According to DD-r²SCAN, a complex of a substitutional C impurity at the N site and a substitutional B impurity at the Si site in disilicon dinitride oxide (Cmc21) (lowest-energy configuration for each charge state) (remark: not checked against measurements) has an acceptor ionization energy (0/1-) of 2.19 eV, a linear pressure coefficient of ε(0/-1) − E_VBM of 51 meV/GPa and a d[E_C − ε(0/-1)]/dP of 12 meV/GPa. According to r²SCAN+rVV10, the band of the antisymmetric C-H stretch of CH3 bonded to N (the higher in wavenumber of 2 such; one mode per cell) at the reacting site after the step (O)2Hf(NEtMe)2* + H2O → (O)2Hf(NEtMe)(OH)* + HNEtMe (earlier: Hf(NEtMe)4 binds at O-H and loses NEtMe as HNEtMe, then the grafted group loses NEtMe as HNEtMe to another O-H) on amorphous SiO2 with 4.1 OH per nm² (1.5 nm² cell) (remark: not checked against measurements; one small patch, and a learned potential made the glass; the product may have lower forms) has an infrared intensity per cell for polarization perpendicular to the surface of 0.1 km/mol. According to RPBE//rev-vdW-DF2, the reaction Ni(dmap)2* → Ni(CH3N(CH3)CH2C(CH3)O)(dmap)* + H* on Al/Ni-terminated NiAl(110) precovered with 4.9 C2H5 per nm² (1.64 nm² cell, dmap: 1-dimethylamino-2-propoxide) (remark: the barrier may be too high, as the path starts above the reactants' lowest state; it binds differently on the clean surface) has a transition-state energy relative to that on the clean surface, both referenced to the gas phase of 1.32 eV. According to harmonic transition-state theory on rev-vdW-DF2, the reaction Ru(C2H5)Cp(CO)2* + O* → Ru(C2H5)Cp(CO)* + CO2* on Ru(10-15) precovered with 5.9 O per nm² (lateral cell area: 1.69 nm²) (remark: this method missed its lab check on clean surfaces' barriers; the layer rearranges into a higher form than its reference, and a lower one may exist; the barrier may be far too high, as the path may not begin at the reactant's lowest pose; the search may have missed a lower arrangement of the layer; the barrier may be too low, as DFT didn't follow the whole path; DFT didn't follow the whole path; may be too fast, as any rise to the separated fragments isn't counted) has a lg(k_f/s⁻¹) at 200 °C, site-normalised, unit coverages of -1.3, a lg(k_f/s⁻¹) at 300 °C, site-normalised, unit coverages of 1.2 and a lg(k_f/s⁻¹) at 400 °C, site-normalised, unit coverages of 2.9.